{"compound": "bare amorphous Al2O3", "system": "surface Al atom (bonded to 4 O, and to F of the adsorbate; 1.1 Å below the adsorbate-free surface's top heavy atom) beside reacted WF6 (split into F5W (on Al and O) and F (on Al)), coverage 0.90 per nm²", "method": "r2SCAN ΔSCF on r2SCAN+rVV10 geometries", "remark": "its lab check passed, but had no case like this; one small patch, and a learned potential made the glass; its calibration, in a metal, may not carry over; other products may be lower", "Al 2p3/2 BE (vs. E_vac of the adsorbate-free surface, one-point calibration to experiment) [eV]": 80.50}
{"compound": "adsorbate-free Al(111)", "system": "surface Al atom (bonded to 8 Al, and to C of the adsorbate; 0.2 Å above the adsorbate-free surface's top heavy atom) beside intact adsorbed HCOOH, areal coverage of 0.91 per square nanometer", "method": "RPBE ΔSCF on r2SCAN+rVV10 geometries", "remark": "its lab check passed, but had no case like this", "Al 2p3/2 binding energy (referenced to the Fermi level, calibrated to one measured line) [eV]": 72.63, "aluminum 2p3/2 core-electron binding energy shift (ΔCEBE) from the same level in the substrate [eV]": -0.02}